First-principles data

HSE06+BSE predicts that Ti2HfGeO8 (Cmmm, #65) (with the lattice vectors of HfSn2GeO8) has a binding energy E_b of the lowest-energy direct exciton of 0.480 eV and a RI at 589 nm (incl. excitons) of 2.420.
HSE06+BSE predicts that magnesium metasilicate (MgSiO3) (Pmma, #51) has a binding energy E_b of the lowest-energy direct exciton of 0.811 eV, a first bright exciton energy E_X of 5.814 eV and a RI at 589 nm (incl. excitons) of 1.709. Measurements on MgSiO3 (clinoenstatite) find a refractive index of 1.66 (at 589 nm, single value).
G0W0+BSE gives barium cyanamide (BaCN2) (R-3m, #166) (remark: doubtful: the k-points may have missed a band edge, or a crossing of bands) a binding energy E_b of the lowest-energy direct exciton of 1.319 eV.
HSE06+BSE predicts that ordered Rb0.5K0.5ZnF3 (Fm-3m, #225) has a binding energy E_b of the lowest-energy direct exciton of 1.081 eV and a RI at 589 nm (incl. excitons) of 1.574.
HSE06+BSE predicts that Li2TaNbO6 (Imm2) has a binding energy E_b of the lowest-energy direct exciton of 0.462 eV and a RI at 589 nm (incl. excitons) of 2.160.
G0W0+BSE predicts that BiZnCsF6 (P312, #149) (-1.5% equibiaxial strain in (10-10), other strain components zero) has a binding energy E_b of the lowest-energy direct exciton of 1.754 eV, a first bright exciton energy E_X of 6.348 eV and a RI at 589 nm (incl. excitons) of 1.540.
HSE06+BSE gives SnC2N2Se2 (P-1, #2) a binding energy E_b of the lowest-energy direct exciton of 0.426 eV and a first bright exciton energy E_X of 2.504 eV.
HSE06+BSE gives scheelite-type BaMoO4 (I41/a) (+1.5% biaxial strain in the (001) plane) a binding energy E_b of the lowest-energy direct exciton of 2.037 eV, a first bright exciton energy E_X of 3.833 eV and a RI at 589 nm (incl. excitons) of 1.944.